Calculated properties

Ga4Al2P3Sb3 [Cm]; PET-MAD-S 1.6 (machine-learned potential); shear modulus (Hill average) 37.38 GPa; Young's modulus (Hill average) 93.34 GPa; Poisson's ratio (Hill average) 0.248; Vickers hardness (empirical estimate) 5.644 GPa